First-principles data

Calculations on Hf₂NiC(0 0 1) surface (space group Cmcm) (10.1 Å film) with r2SCAN yield a surface energy of 2.65 J/m2.